First-principles data

Task: estimate the r2SCAN+rVV10 result for the etch step *TaCl + *Cl → TaCl2(g) (the Ta is an adatom, and takes Cl from the terrace) on (110) surface of tantalum carrying 3.3 Cl per nm² on the terrace (1.23 nm² cell) (remark: not checked against measurements).
Answer: ΔE$_{rxn}$ (to adsorbed products) -0.11 eV